Calculated properties

Crystal  Symmetry  System  Method  Remark  Result
NbMo  Cmmm, no. 65  (100) facet, 9.7 Å film  optB88-vdW  doubtful: it includes the strain energy of another functional's geometry  surface energy γ 3.23 J/m²
ScNiSi  Pnma, no. 62  -  GGA-PBE  -  near-Fermi-level density of states (DOS, window half-width ≈ 0.4 eV) 0.527 states/eV per atom
Nb3CN2  Amm2, no. 38  neutral nitrogen antisite on the carbon site (N(C)), 30-atom cell, from the pure elements  r²SCAN  -  formation energy -2.23 eV
GdCo3Ni2  P6/mmm, no. 191  -  r²SCAN  -  near-Fermi-level density of states (DOS, window half-width ≈ 0.4 eV) 1.008 states/eV per atom; spin polarisation near the Fermi level -70.14 %; maximum site-projected spin moment 6.641 μ_B
WVS4  Amm2, no. 38  neutral sulfur vacancy (Vac(S)) (next to 3 V), under -3% of biaxial strain in the (10-10) plane, 24-atom cell  PBE+D3(BJ)  -  near-Fermi-level density of states (DOS, window half-width ≈ 0.4 eV) 0.245 states/eV per atom
tetragonal sodium niobate  P4/mbm, no. 127  -  GGA-PBE  -  Γ-point frequency of the computational cell's topmost phonon branch 855.6 cm-1
Cs2CdF4  I4/mmm, no. 139  (001) facet, 14.9 Å film  vdW-DF-cx  doubtful: it includes the strain energy of another functional's geometry  surface energy γ 0.22 J/m²
HfNbTa4Si12  I222, no. 23  -  LAK  doubtful: it includes the strain energy of another functional's geometry  E_form -0.37 eV/atom
Zr2Ni  I4/mcm, no. 140  (101) facet, 8.0 Å film  GGA-PBE  doubtful: it includes the strain energy of another functional's geometry  surface energy γ 1.75 J/m²
magnesium sulfide (MgS)  P6_3mc, no. 186  (10-10) facet, 10.5 Å film  r2SCAN+rVV10  doubtful: it includes the strain energy of another functional's geometry  surface energy γ 1.07 J/m²
Mg2ZnO3  P-3m1  (11-20) surface, 4.5 Å film  GGA-PBEsol  -  surface energy γ 2.17 J/m²
ZrPtSe4  -  isolated sheet  GFN1-xTB (tight binding)  -  calculated E_gap 0.40 eV